NaLiMn2S4 (Pmm2), +1% biaxial strain in the (001) plane
functional: vdW-DF2
remark: not the ground state
magnetic moment: 1.00 Bohr magnetons per atom

Cl2IK3 (No. 187), P = 6 GPa
functional: DFT (LDA)
lowest zone-centre optic mode frequency (negative when imaginary): 79.17 cm⁻¹
average high-frequency dielectric constant: 3.092

GeSiCSn (P3m1), -2% biaxial strain in the (0001) plane
functional: optB88-vdW
cell volume per atom: 18.6 Å^3/atom

distrontium rhodate (Sr2RhO4) (No. 139)
functional: DFT-PBEsol
remark: doubtful: it includes the strain energy of another functional's geometry
E_form: -2.01 eV atom⁻¹

WMnZnAl9 (P-6m2)
functional: SevenNet-0 (machine-learned potential)
lowest zone-centre optic mode frequency (negative when imaginary): -46.15 cm⁻¹

CsCdCl3 (Pm-3m), on the lattice of CsCdBr3
functional: DFT-r2SCAN
isotropic Poisson ratio (VRH): 0.222
polycrystalline longitudinal elastic wave velocity vl: 2.868 km/s
polycrystalline shear wave velocity: 1.715 km/s
Debye temperature ΘD from the average sound velocity: 174.1 K

InN4Sc2Y (No. 99), under biaxial strain of -2.25% in the (001) plane
functional: DFT-PBE
E_strain: 13.09 meV per atom
mean in-plane stress σ∥ (positive = tensile): -7.258 GPa

FeNi4Pd2Pt (No. 25), under biaxial strain of +1% in the (010) plane
functional: DFT-PBEsol
a: 3.730 Å
unit-cell edge length b: 3.667 Å
lattice constant c: 7.232 Å
crystallographic density Dx: 11.73 g/cm³
average nearest-neighbor distance ⟨dNN⟩: 2.506 Å
shortest Pt–neighbor distance in the first coordination shell: 2.607 Å

Ge3C5 (P-43m)
functional: DFT-r2SCAN
effective mass of electrons: 0.32 m_0

AgEuHfO6W (No. 216)
functional: SevenNet-0 (machine-learned potential)
remark: without LO-TO splitting
highest optical phonon frequency at Γ: 800 cm⁻¹

Mg3MnO4 (No. 221), under biaxial strain of -1% in the (001) plane
functional: PET-OMat-S (machine-learned potential)
cell volume per atom: 10.1 Å^3/atom

CMoSiTi (No. 160), [11-20], [1-100] shear strain component = +2.4%
functional: PET-OMat-S (machine-learned potential)
E_strain: 1.387 meV per atom
τ: 1.401 GPa